DFT results

cubic osmium silicide OsSi (space group Pm-3m) | phonons alone in r2SCAN, at 300 K | electron mean free path at 300 K 38.5 nm
hexagonal Th-Ir-Zn-Ga compound Th₃IrZn₃Ga₂ (space group P-62m) | phonons alone in PBEsol, at 300 K | electron mean free path at 300 K 3.9 nm
cubic calcium platinum germanide CaPtGe (space group P2₁3) | phonons alone in PBEsol, at 300 K | electron mean free path at 300 K 9.7 nm
BaCo2Al9 (space group P6/mmm) | phonons alone in PBEsol, at 300 K | electron mean free path at 300 K 22.0 nm
SrNiBN (space group P4/nmm) | phonons alone in PBEsol, at 300 K | electron mean free path at 300 K 7.4 nm
orthorhombic yttrium aluminum carbide YAlC (space group Cmcm) | phonons alone in r2SCAN, at 300 K | electron mean free path at 300 K 20.1 nm
tetragonal potassium rhodium boride KRh₂B₂ (space group I4/mmm) | phonons alone in PBEsol, at 300 K | electron mean free path at 300 K 10.7 nm
tetragonal lithium palladium hydride LiPd₄H₃ (space group I-4m2) | phonons alone in PBEsol, at 300 K | electron mean free path at 300 K 13.5 nm
Li2PtP (space group R3m) | phonons alone in PBEsol, at 300 K | electron mean free path at 300 K 6.5 nm
LaYbIn4 (space group P-6m2) | phonons alone in PBEsol, at 300 K | electron mean free path at 300 K 4.6 nm
orthorhombic Zr-Pb compound Zr₃Pb (space group Cmcm) | phonons alone in PBEsol, at 300 K | electron mean free path at 300 K 3.7 nm
trigonal lithium yttrium copper phosphide LiYCu₂P₂ (space group P-3m1) | phonons alone in PBEsol, at 300 K | electron mean free path at 300 K 24.0 nm
tetragonal strontium rhodium silicide SrRh₂Si₂ (space group I4/mmm) | phonons alone in PBEsol, at 300 K | electron mean free path at 300 K 14.0 nm
NaYPt2As2 (space group P63/mmc) | phonons alone in PBEsol, at 300 K | electron mean free path at 300 K 2.9 nm
tetragonal hafnium vanadium silicide HfVSi (space group P4/nmm) | phonons alone in PBEsol, at 300 K | electron mean free path at 300 K 9.8 nm
CrB-type SrGe | phonons alone in PBEsol, at 300 K | electron mean free path at 300 K 9.4 nm
cubic Tc-Rh-Ga compound TcRhGa₂ (space group Fm-3m) | phonons alone in PBEsol, at 300 K | electron mean free path at 300 K 4.1 nm
monoclinic strontium ruthenium rhodium phosphide Sr₃RuRh₅P₆ (space group C2) | phonons alone in PBEsol, at 300 K | electron mean free path at 300 K 1.9 nm
hexagonal calcium cerium silicide CaCeSi₄ (space group P6/mmm) | phonons alone in PBEsol, at 300 K | electron mean free path at 300 K 5.7 nm
sudburyite (PdSb) (space group P6₃/mmc) | phonons alone in PBEsol, at 300 K | electron mean free path at 300 K 7.7 nm
tetragonal actinium technetium silicide AcTcSi (space group P4/nmm) | phonons alone in r2SCAN, at 300 K | electron mean free path at 300 K 3.3 nm
tetragonal Pd-Pt-Zn compound PdPtZn₂ (space group P4/mmm) | phonons alone in PBEsol, at 300 K | electron mean free path at 300 K 35.0 nm
δ-YH₂ (space group Fm-3m) | phonons alone in PBEsol, at 300 K | electron mean free path at 300 K 11.7 nm
ZrGeSb (space group P4/nmm) | phonons alone in PBEsol, at 300 K | electron mean free path at 300 K 10.2 nm
tetragonal YbNiPH (space group P4/nmm) | phonons alone in PBEsol, at 300 K | electron mean free path at 300 K 6.2 nm
tetragonal Ba-In-Al compound BaIn₂Al₂ (space group I4/mmm) | phonons alone in PBEsol, at 300 K | electron mean free path at 300 K 17.0 nm
cubic Sc-Cu-Sn compound ScCuSn (space group F-43m) | phonons alone in PBEsol, at 300 K | electron mean free path at 300 K 22.9 nm
cubic Ba-Rh-Pb compound Ba₃Rh₄Pb₄ (space group I-43m) | phonons alone in PBEsol, at 300 K | electron mean free path at 300 K 4.6 nm
tetragonal hafnium copper silicide HfCu₂Si₂ (space group I4/mmm) | phonons alone in PBEsol, at 300 K | electron mean free path at 300 K 12.3 nm
tetragonal La-In-Sn compound LaIn₂Sn (space group P4/mmm) | phonons alone in PBEsol, at 300 K | electron mean free path at 300 K 9.1 nm
rhombohedral palladium mercury lead sulfide Pd₃HgPbS₂ (space group R-3m) | phonons alone in PBEsol, at 300 K | electron mean free path at 300 K 10.6 nm
rhombohedral lutetium scandium arsenide LuScAs₂ (space group R-3m) | phonons alone in PBEsol, at 300 K | electron mean free path at 300 K 28.5 nm